The recoil ejection of W from the surface of clean W(110) + 4.7 O/nm² (kick along the outward normal to the W atom, which has 10 W-W and 2 W-O bonds to the surface and lies 1.15 Å below the highest atom, 0.85 nm² cell at 0 K) was studied in r2SCAN meta-GGA (remark: this method missed its lab check on differences between elements' cohesive energies; the free atom's calculated spin isn't the real one's), where its frozen-atom removal energy (to take neutral W far away with every atom frozen) equals 10.97 eV.
A C atom (bonded to H, 2 C and Ru; one of 5 alike) of intact adsorbed RuCp2 on pristine Mo(110) (coverage 0.89 per nm²) was studied in r²SCAN ΔSCF on r²SCAN+rVV10 geometries (remark: its lab check passed, but had no case like this; partly dissociated, with a bond stretched by over 18%), where its core-level C 1s binding energy (from the Fermi level, calibrated to one measured line) equals 284.69 eV.
An In atom (bonded to 5 O; 3.25 Å from the defect) at an O vacancy holding one H (charge +1; as H on metal; the missing O was bonded to 2 In and 1 Zn; nearest metals Zn at 1.8 Å, In at 2.0 Å, In at 2.3 Å, In at 3.2 Å and Zn at 3.5 Å) in amorphous In-Zn oxide (In:Zn = 1:2) was studied in r2SCAN meta-GGA (remark: not checked against measurements; a learned potential made the glass; without the cell's charged background, about 0.2 eV higher per unit of positive charge; with the core hole its sign may differ), where its initial-state In 1s binding-energy shift (relative to its element's mean in the defect-free film) equals -0.12 eV and its initial-state In 1s binding-energy shift (relative to the same atom without the defect) equals -0.14 eV.
Within r²SCAN-D4//ωB97X-D3(BJ), the reaction of VOCl3 with N2H4 to form VO(NH2NH)Cl2 and HCl in the gas phase (remark: the same calculation in ωB97M-V missed its lab check on transition metals' reaction enthalpies) is found to have a reaction enthalpy at 298 K of -15.2 kJ/mol.
Within HSE06 ΔSCF on r²SCAN geometries, Cl on O's site next to a vacancy of O in monoclinic ZrO2 [P21/c] (charge -1, on the O site with 3 Zr at 2.05 to 2.16 Å, atom: Cl with 5 Zr at 2.43 to 3.30 Å and 8 O at 2.71 to 3.08 Å, part of the defect) (remark: such values missed their lab check, which had only other elements) is found to have a core-level Cl 2p binding-energy shift (relative to Cl on O's site at charge +1) of -0.65 eV.
The band of the Si-H stretch of SiH bonded to three Si (one mode per cell) at the reacting site after the step SnH4(g) → SnH3* + H* (at the two atoms of one dimer (bare Si and bare Si)) on bare Si(001)-2×1 (2.4 nm² cell) was studied in r²SCAN+rVV10 (remark: not checked against measurements; the product may have lower forms), where its infrared intensity (per cell, field normal to the surface) equals 10 km/mol.
Within RPBE ΔSCF on r²SCAN+rVV10 geometries, a C atom (bonded to 3 H and Al, and to Rh of the surface) of intact adsorbed AlMe2(OiPr) on pristine Rh(111) (coverage 1.01 per nm²) (remark: not checked against measurements; partly dissociated, with a bond stretched by over 18%; at best metastable, as a reacted form is lower) is found to have a core-level C 1s binding-energy shift (relative to C bonded to 3 H and Al in gaseous AlMe2(OiPr), 1.95 Å from its heavy neighbour, after adding the adsorbate-free surface's work function) of -0.97 eV.
Within r²SCAN+rVV10, the etch step (*As)(*AsCl)(*Cl)2InCl → the surface without it + InCl3(g) (InCl3 leaving; once the site has reacted with 3 Cl2) on bare (110) facet of InAs (1.57 nm² cell) (remark: not checked against measurements; the products lie above the transition state; the saddle covers only part of the step) is found to have an activation barrier of 0.56 eV and an overall barrier (largest rise from any state to a later one, desorption included) of 1.59 eV.
2H-WSe2 (P63/mmc) with Re on 3.12% of the W sites (5.0×10²⁰ cm⁻³) (bulk layered crystal, periodic array of neutral dopants, at the undoped r2SCAN+rVV10 lattice, site symmetry mm2, no spin-orbit coupling) was studied in LAK on r²SCAN+rVV10 geometries (remark: not checked against measurements; another form is close in energy, and other methods may prefer it), where its share of the conduction band edge on Re equals 6.1 % and its spin splitting of the conduction band edge (minority minus majority) equals -0.080 eV.
wurtzite BeO (stress-free, uniform polarization reversal through the layered hexagonal structure) was studied in HSE06 on r²SCAN+rVV10 geometries (remark: not checked against measurements; the saddle didn't fully converge; the band's highest image may be no saddle), where its switching barrier equals 286.7 meV per formula unit.
Within r2SCAN meta-GGA, an O atom (bonded to 3 Ga and 1 Zn; 3.76 Å from the defect) at interstitial H (charge -1; as H on metal; nearest metals Zn at 1.8 Å, In at 1.9 Å, Ga at 2.9 Å, Zn at 2.9 Å and In at 3.1 Å) in amorphous In-Ga-Zn-O (In:Ga:Zn = 1:4:1) (remark: not checked against measurements; a learned potential made the glass; usually not the lowest form at this charge; without the cell's charged background, about 0.2 eV higher per unit of positive charge; with the core hole its sign may differ) is found to have an initial-state O 1s binding-energy shift (relative to its element's mean in the defect-free film) of -0.06 eV and an initial-state O 1s binding-energy shift (relative to the same atom without the defect) of 0.10 eV.
a vacancy on a Si site near the interface of pseudomorphic Si on Si0.75Ge0.25(001) (2.0 Å into the Si from interface 1, at a site bonded to 4 Si) was studied in HSE06 hybrid DFT (remark: one site in one model), where its net spin moment (charge state -1) equals 1 μB, its shortest distance across the vacancy, Si-Si (charge state -1) equals 2.75 Å and its largest Hirshfeld spin of one atom, on Si (charge state -1) equals 0.27 μB.
The point defect H_i in θ-Al2O3 [C2/m] (charge +1, Cs symmetry) was studied in RPBE at r²SCAN's lattice, where its bond length H-O (at the defect) equals 0.981 Å and its distance H···O (to the nearest acceptor that the defect's H faces) equals 2.119 Å.
Within LAK on r²SCAN geometries, a Ga atom (bonded to 4 O at 1.84 to 1.90 Å) in amorphous In-Ga-Zn-O (In:Ga:Zn = 2:3:1) (defect-free, quenched sample 5) (remark: such values missed their lab check; a learned potential made the glass) is found to have a quadrupole coupling C_Q of ⁷¹Ga of -15.1 MHz.
An O atom (bonded to 3 In; 3.16 Å from the defect) at interstitial H (charge -1; as a hydroxyl; nearest metals Zn at 2.5 Å, Zn at 2.5 Å, In at 2.6 Å, In at 2.9 Å and In at 3.1 Å) in In-Zn-O in the amorphous phase (In:Zn at. ratio 1:1) was studied in r2SCAN meta-GGA (remark: not checked against measurements; a learned potential made the glass; it may ionize in a larger cell; metals trap two of the electrons, and in HSE06 such forms are almost never as stable as charge +1; includes a lasting rearrangement of the glass; without the cell's charged background, about 0.2 eV higher per unit of positive charge; with the core hole its sign may differ), where its initial-state O 1s binding-energy shift (relative to its element's mean in the defect-free film) equals -0.29 eV and its initial-state O 1s binding-energy shift (relative to the same atom without the defect) equals -0.05 eV.
Within r2SCAN meta-GGA, wurtzite Zn0.67Mg0.33O with In on 4.17% of the cation sites and compensating vacancies on 2.08% of the cation sites (stress-free, one quasi-random Zn29Mg16In2O48 cell, single domain) (remark: not checked against measurements; functionals disagree widely) is found to have a piezoelectric constant e33 of 1.83 C/m².
An O atom (bonded to 2 In and 1 Ga; 2.96 Å from the defect) at interstitial H (charge -1; as H on metal; nearest metals In at 1.9 Å, In at 2.2 Å, In at 2.7 Å, In at 2.8 Å and Ga at 2.9 Å) in amorphous In-Ga-Zn-O (In:Ga:Zn = 3:2:1) was studied in r2SCAN meta-GGA (remark: such values missed their lab check; a learned potential made the glass; usually not the lowest form at this charge), where its quadrupole coupling C_Q of ¹⁷O equals 4.90 MHz and its field-gradient asymmetry η equals 0.62.
Within r2SCAN meta-GGA, an O atom (bonded to 3 In; 3.37 Å from the defect) at an O vacancy (charge 0; the missing O was bonded to 3 In; nearest metals In at 1.5 Å, In at 1.9 Å, In at 2.7 Å, In at 2.8 Å and Zn at 2.9 Å) in In-Zn-O in the amorphous phase (In:Zn at. ratio 5:1) (remark: not checked against measurements; a learned potential made the glass; with the core hole its sign may differ) is found to have an initial-state O 1s binding-energy shift (relative to its element's mean in the defect-free film) of -0.28 eV and an initial-state O 1s binding-energy shift (relative to the same atom without the defect) of 0.38 eV.
Dissolved Rh in Ru [P63/mmc] was studied in optB86b-vdW on r²SCAN geometries (remark: the same calculation in r2SCAN missed its lab check on differences between solutes), where its equilibrium activation energy of diffusion by vacancies, from its most stable site equals 5.12 eV.
A surface Hf atom (bonded to 5 O, and to O of the adsorbate; 0.8 Å below the adsorbate-free surface's top heavy atom) beside adsorbed atomic O on bare, unpassivated (001) surface of the monoclinic polymorph of HfO2 (coverage 0.95 per nm²) was studied in r²SCAN ΔSCF on r²SCAN+rVV10 geometries (remark: its lab check passed, but had no case like this; the surface is metastable, as it has a lower form; less sure for a transition metal in a compound), where its core-level Hf 4f7/2 binding-energy shift (relative to the substrate's own line) equals 0.12 eV, its initial-state part of the Hf 4f7/2 shift (relative to the substrate's own line) equals -0.02 eV and its final-state (screening) part of the Hf 4f7/2 shift (relative to the substrate's own line) equals 0.14 eV.
Antisite disorder in Al3V [I4/mmm] (D022 structure, long-range order parameter 0.75, where 1 is ordered and 0 random, begun with parallel moments, atoms at rest, averaged over directions, two spin channels in parallel) was studied in r²SCAN + Kubo-Greenwood on PBEsol geometries (remark: not checked against measurements; spin mixing could raise it; unreliable and perhaps mostly an artifact, as the method gives even the perfect crystal a sizable resistivity; the host has few or slow carriers, so it may be off severalfold; some moments ended antiparallel, which may not be the lowest order; this functional tends to overestimate metals' moments), where its residual resistivity equals 275 μΩ cm.
Within one-shot HSE06 on r²SCAN+rVV10 orbitals and geometries, a freestanding Hf0.5Zr0.5O2 membrane with (-111) faces and 3 cation layers, derived from the monoclinic P21/c polymorph (Hf and Zr in alternate planes, with 4 × (O replaced by 2 F) on each face per 44 Å² cell) (remark: not checked against measurements; the k-mesh can miss a band edge) is found to have an electron affinity (from the bulk band edge, face with the higher vacuum level) of 4.87 eV and an electron affinity (from the bulk band edge, face with the lower vacuum level) of 4.83 eV.
Within ωB97M-V/SMD//B3LYP-D4, HF attack with H3O⁺ on the Ge-Ge bond of GeH(GeH3)2-GeH3 in aqueous solution (germanium cluster model) (3 further explicit waters, etchant at 1 mol/L, its parts already together, dissociative path) (remark: this method missed its lab check; no saddle was found, so a constrained structure stands in for it) is found to have an electronic energy of the second transition state relative to the separated reactants (Ge-F forms and H transfer) of 81.7 kJ/mol.
Within DFT-LDA, ZrO2:(Ge,Sn) in the polar Pca2₁ phase, on 6.25% and 6.25% of cation sites respectively (stress-free, one quasi-random Zr28Ge2Sn2O64 cell, single domain, axis 1 the long one and 3 along the polarization as counted from fluorite) (remark: not checked against measurements; uncertain, as one strain is very soft) is found to have a piezoelectric constant d33 of -4.0 pm/V, a piezoelectric constant d31 of -4.7 pm/V, a piezoelectric constant d32 of -3.3 pm/V, a piezoelectric constant d15 of -4.6 pm/V and a piezoelectric constant d24 of 12.8 pm/V.
Within r²SCAN ΔSCF on r²SCAN+rVV10 geometries, a surface Co atom (bonded to 9 Co, and to 2 N of the adsorbate; level with the adsorbate-free surface's top heavy atom) beside intact adsorbed N2O on bare Co(0001) (coverage 1.19 per nm²) (remark: its calibration, in a metal, may not carry over; at best metastable, as a reacted form is lower; about the mean of a spin-split line) is found to have a core-level Co 2p3/2 binding energy (from the Fermi level, calibrated to one measured line) of 778.26 eV.
Within HSE06 hybrid DFT, a threefold-coordinated Si atom (C_3≡Si•) near the interface of SiO2 on polar 4H-SiC faces (0.8 Å into the 4H-SiC from interface 1, the Si face, (0001), of 4H-SiC against SiO2, total charge 0, reaction: Si• + HF → Si-F + H) (remark: one path at one site in one model; not checked against measurements) is found to have a reaction energy from separated reactants to separated products of 0.09 eV.
Within rev-vdW-DF2//r²SCAN+rVV10, PH3 adsorbed on GaN(0001), with three F for every four top Ga atoms (coverage 0.95 per nm², intact) (remark: not checked against measurements; the slab has an unscreened polarization field; a bond of the surface opens) is found to have an adsorption energy (negative if bound) of -1.60 eV.
Within r²SCAN + T-matrix, the point defect I_Ge in diamond-cubic Ge [Fd-3m] (charge +1) (remark: not checked against measurements; rough, as its electronic state depends on the k-points; sensitive to a small gap between the defect's levels) is found to have a lowest resonant phonon-scattering frequency (sharp or broad, from the scattering phase shifts) of 1.5 THz.
Within LAK with a full core hole on r²SCAN geometries, an O atom (neighbours Zn at 1.96 Å (which has 4 O), In at 2.15 Å (5 O), In at 2.27 Å (6 O), In at 2.33 Å (6 O); 2.14 Å from the defect) at an O vacancy (charge +2; the missing O was bonded to 2 In and 2 Zn; nearest metals Zn at 2.2 Å, In at 2.3 Å, In at 2.5 Å, Zn at 2.5 Å and In at 3.4 Å) in amorphous In-Ga-Zn-O (In:Ga:Zn = 10:1:1) (1 eV broadening, energy scale calibrated to ZnO's measured peak) (remark: such values missed their lab check; a learned potential made the glass) is found to have an onset of the O K-edge absorption (where the cross-section reaches 0.25 Mb) of 531.06 eV, a centroid of the O K-edge absorption (over 528 to 548 eV) of 538.11 eV, a peak energy of the O K-edge absorption (1st of 4 peaks) of 532.8 eV, a peak energy of the O K-edge absorption (2nd of 4 peaks) of 534.7 eV, a peak energy of the O K-edge absorption (3rd of 4 peaks) of 536.8 eV and a peak energy of the O K-edge absorption (4th of 4 peaks) of 538.6 eV.
Within r2SCAN meta-GGA, polar orthorhombic (Pca21) ZrO2 with Ti on 12.5% of the cation sites ((111) film at 0% biaxial strain, one quasi-random Zr28Ti4O64 cell, lowest unconstrained path found for polarization reversal in 32 formula units) (remark: not checked against measurements) is found to have a switching barrier of 12.6 meV per formula unit.
The (Mg_Si + Mg_Si) complex in 4H-SiC (4H polytype, charge -1, spin 3/2, on the hexagonal site of Si and the quasi-cubic site of Si, about C1 symmetry, nucleus: Mg with 4 C at 2.05 to 2.17 Å, part of the defect, 2.07 Å from the atom with the most spin) was studied in HSE06 hybrid DFT, where its net spin on the atom (in its Voronoi cell) equals 0.093 electrons, its net s spin on the atom (in its PAW sphere) equals -0.002 electrons, its net p spin on the atom (in its PAW sphere) equals 0.029 electrons and its net d spin on the atom (in its PAW sphere) equals 0.013 electrons.
Within HSE06 ΔSCF on r²SCAN+rVV10 geometries, a C atom (in C9H24HfN3; bonded to 3 H and N; 1.7 Å above the adsorbate-free surface's top heavy atom; one of 2 alike) of the adsorbed product of the step O-H* + Hf(NEtMe)4 → O-Hf(NEtMe)3* + HNEtMe on wurtzite ZnO(10-10) hydroxylated to 3.0 terminal and 3.0 bridging OH plus 3.0 adsorbed H2O per nm² (coverage 0.75 per nm²) (remark: its lab check passed, but had no case like this; the product may have lower forms) is found to have a core-level C 1s binding energy (from the vacuum level of the adsorbate-free surface, calibrated to one measured line) of 289.63 eV.